crystal, space group, system, expt., theory, remark, result
PdGa7, Fm-3m, -, -, optB86b-vdW, -, formation energy -0.1 eV per atom
MgV2S2O4, "C2/m, monoclinic", -, -, r2SCAN, -, volume 16 Å³ per atom
platinum zinc germanide Pt4ZnGe2, "P4/mmm, tetragonal", -, -, PBEsol, -, density of states within about 0.2 eV of the Fermi level 0.307 states/eV per atom
intermetallic AuRh, "P-6m2, hexagonal", on the lattice of IrRh, -, r2SCAN, -, density of states within about 0.2 eV of the Fermi level 1.164 states/eV per atom; spin polarisation near the Fermi level -44.67 %; largest spin moment on one atom 0.665 μB; Drude plasma energy (mean over directions) 6.840 eV; Drude plasma energy (in the basal plane) 6.905 eV; Drude plasma energy (along c) 6.710 eV
rubidium lanthanum indium bromide RbLaIn2Br6, "R3, rhombohedral", -, -, PBEsol, -, static dielectric constant 11
calcium zinc phosphide CaZn2P2, "P-3m1, trigonal", -3% biaxial strain in the (0001) plane, -, PBEsol, without LO-TO splitting, highest zone-center phonon 317 cm⁻¹
ZrAl3-type Pd3In, "I4/mmm, tetragonal", +1% uniaxial strain along [001], -, HSE06, -, lowest optical phonon at the zone centre (negative if imaginary) 99.40 cm⁻¹
2H-BaNiO3, -, "-3% uniaxial strain along [0001], other dimensions held", -, OFR2, -, computed band gap 1.3 eV
GeTe2, "P-3m1, trigonal", -, -, PBEsol, without LO-TO splitting, highest zone-center phonon 162 cm⁻¹
CsRbHCl, "R3m, rhombohedral", -0.8% biaxial strain in the (0001) plane, -, LDA, -, lowest optical phonon at the zone centre (negative if imaginary) 58.24 cm⁻¹
calcium indium sulfide CaIn2S4, "Cccm, orthorhombic", -, "CaIn2S4 (spinel, Fd-3m): density 4.1 g/cm³", r2SCAN, -, density 3.857 g/cm³; mean distance to the nearest neighbour 2.530 Å; lattice constant a 6.544 Å; lattice constant b 10.21 Å; lattice constant c 10.26 Å; mean distance from the In site to its 4 nearest neighbours 2.494 Å
LaRu2SiAs, "I4mm, tetragonal", -, -, PBEsol, without LO-TO splitting, highest zone-center phonon 378 cm⁻¹
Ta3B2S, P63/mmc, -, -, r2SCAN, -, volume 13 Å³ per atom
intermetallic Mo7Au, "P4/mmm, tetragonal", -, -, HSE06, -, density of states within about 0.2 eV of the Fermi level 0.702 states/eV per atom
LiCo2IO6, "R3, rhombohedral", -, -, PBEsol, without LO-TO splitting, highest zone-center phonon 614 cm⁻¹
ordered In0.125Ga0.875Se0.75S0.25, "P3m1, trigonal", +2% uniaxial strain along [11-20], -, r2SCAN+D3(BJ), -, mean transverse strain -0.502 %
fcc Ca, -, +3% uniaxial strain along [111], -, WC, -, "resistivity times mean free path, ρλ (in the basal plane) 11.69 10⁻¹⁶ Ω m²; resistivity times mean free path, ρλ (along c) 13.13 10⁻¹⁶ Ω m²"
RaSnO3, Pm-3m, -, -, LDA, -, computed band gap 0.7 eV
intermetallic NbRuMo4, "Cmmm, orthorhombic", -, -, BEEF-vdW, -, volume 16 Å³ per atom
Hg2PbSSe2, P3m1, -, -, PET-MAD-S 1.6 (machine-learned potential), -, volume 32 Å³ per atom
Cu2Ge3O8, "C2/m, monoclinic", -, -, SOGGA, not the ground state, magnetic moment 0.2 μB per atom
RbAuS, Cmcm, -, -, PBEsol+D3(BJ), -, computed smallest direct gap 2.074 eV
intermetallic RuCu8, "I4/mmm, tetragonal", at 6 GPa, -, r2SCAN, -, volume 11 Å³ per atom
ordered HgTeSe1.5S0.5, "Cm, monoclinic", -0.75% biaxial strain in the (001) plane, -, PET-OMat-S+D3(BJ) (machine-learned potential), without LO-TO splitting, highest zone-center phonon 278 cm⁻¹
intermetallic Ba2Au2Sn, "C2/m, monoclinic", -, -, r2SCAN+D3(BJ), -, density of states within about 0.4 eV of the Fermi level 0.361 states/eV per atom
YNi2GeSb, "Fmm2, orthorhombic", -, -, HSE06, -, density of states within about 0.4 eV of the Fermi level 0.334 states/eV per atom
PdAuZn, I4mm, +0.75% biaxial strain in the (001) plane, -, PBEsol, -, lowest optical phonon at the zone centre (negative if imaginary) 99.32 cm⁻¹
NbSiC2, "P6_3mc, hexagonal", -, -, AM05, -, density of states within about 0.2 eV of the Fermi level 0.438 states/eV per atom
ordered In0.4Al0.6P0.8Sb0.2, "Cm, monoclinic", -, -, PBEsol, -, formation energy -0.3 eV per atom
Li2CdSiSe4, "I-4, tetragonal", -1.6% uniaxial strain along [100], -, HSE06, -, volume 24 Å³ per atom
ordered Cd0.2Hg0.8Se0.2S0.4Te0.4, "Cm, monoclinic", -, -, r2SCAN, -, volume 30 Å³ per atom
zirconium platinum antimonide Zr6PtSb2, "P-62m, hexagonal", +3.6% biaxial strain in the (11-20) plane, -, r2SCAN, -, lowest optical phonon at the zone centre (negative if imaginary) 86.97 cm⁻¹